| formula | symmetry | theory | formation energy [eV/atom] |
|---|---|---|---|
| BaSb2AlGaO7 | R3 | HSE06 | -2.20 |
| Rb3NbS2Te2 | Fmm2 | r²SCAN | -1.24 |